DFT results

TaFe₄Zn (space group F4̄3m) was studied in DFT-PBEsol, where its G_Hill equals 104.6 GPa, its Hill Young's modulus EH equals 270.8 GPa, its elastic constant C11 equals 340.4 GPa, its elastic constant C12 equals 159.0 GPa, its elastic constant C44 equals 115.1 GPa and its ν (Hill average) equals 0.294.

Within PET-OMAD-S (machine-learned potential), CsRbCd₂Sb₂ (space group P4mm) is found to have a G_Hill of 11.76 GPa, a Hill Young's modulus EH of 29.28 GPa, an elastic constant C11 of 40.90 GPa, an elastic constant C12 of 8.64 GPa, an elastic constant C13 of 12.45 GPa and an elastic constant C33 of 25.96 GPa.

La₂ZrTiSi₂ (space group P4̄m2) was studied in MACE-MPA-0 (machine-learned potential), where its G_Hill equals 23.63 GPa, its Hill Young's modulus EH equals 62.16 GPa, its elastic constant C11 equals 94.09 GPa, its elastic constant C12 equals 61.87 GPa, its elastic constant C13 equals 35.53 GPa and its elastic constant C33 equals 68.82 GPa.

HfZrNi₂Si₂Ge₂ (space group Pmm2) (1/1 SL) was studied in MACE-MPA-0 (machine-learned potential), where its G_Hill equals 78.57 GPa, its Hill Young's modulus EH equals 194.6 GPa, its maximum phonon frequency at Γ (simulation cell) equals 330.6 cm^-1, its ν (Hill average) equals 0.238, its speed of sound (longitudinal, polycrystalline) equals 5.408 km s⁻¹ and its polycrystalline transverse sound velocity equals 3.171 km s⁻¹.

Within MACE-MPA-0 (machine-learned potential), Ru₃Co₂Cu (space group P3m1) is found to have a G_Hill of 109.7 GPa, a Hill Young's modulus EH of 282.5 GPa, an elastic constant C11 of 409.1 GPa, an elastic constant C12 of 157.0 GPa, an elastic constant C13 of 121.6 GPa and an elastic constant C33 of 380.7 GPa.

Within Stillinger-Weber (force field), Cd4SSeTe2 (space group I-4) is found to have a G_Hill of 25.85 GPa, a Hill Young's modulus EH of 65.88 GPa, an elastic constant C11 of 76.95 GPa, an elastic constant C12 of 35.55 GPa, an elastic constant C13 of 34.37 GPa and an elastic constant C33 of 74.95 GPa.

CrFeIr6 (space group P4/mmm) (1 + 1 superlattice) was studied in SevenNet-0 (machine-learned potential), where its G_Hill equals 88.59 GPa, its Hill Young's modulus EH equals 243.5 GPa, its ν (Hill average) equals 0.374, its speed of sound (longitudinal, polycrystalline) equals 4.832 km s⁻¹, its polycrystalline transverse sound velocity equals 2.165 km s⁻¹ and its ΘD (elastic) equals 302.8 K.

Within rigid-ion Morse (force field), SrLiCuO₂ (space group Imma) (1/1 SL) (remark: doubtful: it relaxed to a cell whose proportions differ from the given one's by over 8%) is found to have a G_Hill of 27.70 GPa, a Hill Young's modulus EH of 72.39 GPa, a maximum phonon frequency at Γ (simulation cell) of 965.4 cm^-1, a ν (Hill average) of 0.307, a speed of sound (longitudinal, polycrystalline) of 4.655 km s⁻¹ and a polycrystalline transverse sound velocity of 2.458 km s⁻¹.

Ag2Cd2InGa (space group Pm) was studied in MACE-MPA-0 (machine-learned potential), where its G_Hill equals 6.85 GPa, its Hill Young's modulus EH equals 19.67 GPa, its maximum phonon frequency at Γ (simulation cell) equals 126.0 cm^-1, its ν (Hill average) equals 0.435, its speed of sound (longitudinal, polycrystalline) equals 2.665 km s⁻¹ and its polycrystalline transverse sound velocity equals 0.904 km s⁻¹.

W₂IrRh (space group Pmma) (1/1 SL) was studied in PET-OMat-S (machine-learned potential), where its G_Hill equals 150.6 GPa, its Hill Young's modulus EH equals 386.1 GPa, its ν (Hill average) equals 0.282, its speed of sound (longitudinal, polycrystalline) equals 5.210 km s⁻¹, its polycrystalline transverse sound velocity equals 2.870 km s⁻¹ and its ΘD (elastic) equals 385.7 K.

Within MACE-MPA-0 (machine-learned potential), LaZrCo₂SiGe (space group P2/c) (2/2 SL) is found to have a G_Hill of 58.43 GPa, a Hill Young's modulus EH of 148.9 GPa, a ν (Hill average) of 0.274, a speed of sound (longitudinal, polycrystalline) of 5.260 km s⁻¹, a polycrystalline transverse sound velocity of 2.933 km s⁻¹ and a ΘD (elastic) of 369.1 K.

Nb₂NiPtGe₂ (space group Pmc2₁) (1/1 SL) was studied in PET-OMat-S (machine-learned potential), where its G_Hill equals 80.26 GPa, its Hill Young's modulus EH equals 211.5 GPa, its maximum phonon frequency at Γ (simulation cell) equals 272.4 cm^-1, its ν (Hill average) equals 0.317, its speed of sound (longitudinal, polycrystalline) equals 5.340 km s⁻¹ and its polycrystalline transverse sound velocity equals 2.762 km s⁻¹.